At the LAK on r2SCAN geometries level, an O atom (bonded to 3 In and 1 Ga at 1.91 to 2.33 Å) in amorphous InGaZnO4 (defect-free, quenched sample 6) (remark: such values missed their lab check; a learned potential made the glass) shows a quadrupole coupling C_Q of ¹⁷O of 2.41 MHz.